First-principles data

PET-MAD, on a structure that it relaxed and DFT didn't gives a (10-11)-oriented surface of Ca5La4Pd6 [R3] an adsorption energy of H by a learned potential, which relaxed the structure of -0.95 eV, an adsorption energy of O by a learned potential, which relaxed the structure of -3.56 eV and an adsorption energy of H less that of O by a learned potential, which relaxed the structure of 2.60 eV.

PET-MAD, on a structure that it relaxed and DFT didn't gives a (001)-oriented surface of Y2NiTe6 [Amm2] an adsorption energy of H by a learned potential, which relaxed the structure of 1.21 eV.